{"compound": "vacancy-compensated Al-doped Pca2₁ HfO2 (Al on 6.25% of cation sites, vacancies on 1.56% of O sites) with the dopants filling adjacent cation planes normal to b in turn", "system": "Hf30Al2O63 supercell, cell shape and volume relaxed to zero stress", "method": "r2SCAN", "remark": "not checked against measurements", "mean optical permittivity": 4.58}